DFT results

Compound  Case  Method  Remark  Result
bare Ru(0001)  bis(ethylcyclopentadienyl)ruthenium adsorbed on a full inhibitor layer of 1,2,4-triazole (bound by triazole → C2H3N3*; 3.8 per nm²), less one molecule per cell,, 1.57 nm² cell  transition-state theory on optB88-vdW//r2SCAN+rVV10  not checked against measurements; with estimated vibrations  activation energy for molecular desorption from the Arrhenius equation at 250 °C 1.09 eV; log10 of the molecular desorption rate constant in s⁻¹ at 150 °C 5.2; log10 of the molecular desorption rate constant in s⁻¹ at 250 °C 7.7; log10 of the molecular desorption rate constant in s⁻¹ at 350 °C 9.4
180° domain boundary on (11-20) in wurtzite Al0.833Mg0.083Zr0.083N  armchair 180° wall, one random site decoration, 240 sites  r2SCAN+rVV10  not checked against measurements  areal energy density of the domain wall 262 mJ/m²; mean domain-wall motion barrier (rigid planar wall, one step) 230 mJ/m²
a-InGaZnO4 at a low density of 5.24 g/cm³  O atom (neighbours Zn at 1.93 Å (which has 3 O), Zn at 1.97 Å (4 O), In at 2.11 Å (5 O), Zn at 2.26 Å (4 O); 3.2 Å from the defect) at interstitial H (charge -1; as H on metal; nearest metals Zn at 1.7 Å, Zn at 1.8 Å, In at 3.1 Å, In at 3.4 Å and Zn at 3.7 Å)  HSE06 ΔSCF on r2SCAN geometries  not checked against measurements; a learned potential made the glass; the structure isn't a minimum in HSE06; usually not the lowest form at this charge; includes a lasting rearrangement of the glass; without the cell's charged background, about 0.2 eV higher per unit of positive charge  XPS chemical shift ΔEb of the O 1s level relative to its mean in the defect-free film -0.32 eV
an isolated pair of neutral Al and Ca atoms  lowest electronic state found, classical scattering by the repulsive part of the potential, by centre-of-mass energy  scalar-relativistic PBE0  not checked against measurements  σm at 100 eV 3.35 Å²; σm at 300 eV 1.75 Å²; σm at 1000 eV 0.756 Å²; σm at 3000 eV 0.325 Å²